Computed values

[GGA-PBEsol] Rb2TeO2F4 (I4/m), -0.8% uniaxial strain along [001]: strain energy = 0.073 meV atom⁻¹, σ_uniaxial (tensile > 0) = -0.147 GPa
[CHGNet 0.3.0 (machine-learned potential)] B1 AlN, +2.4% shear strain between [110] and [001]: strain energy = 3.118 meV atom⁻¹, τ = 4.828 GPa